amorphous ZnSnO3, reaction Zn-O + H2O → Zn-OH + H-O of one molecule with one Zn-O bond, at one 2 Å bond picked for a low transition state, with the attacked Zn bonded to 4 O, and the leaving O to 2 Zn and 1 Sn at angles of 97° and 125° to the bond, before the molecule comes | r2SCAN+rVV10 (remark: a learned potential made the glass) | Bader effective charge of the Zn being attacked: 1.32 e | Bader charge on the leaving O atom: -1.28 e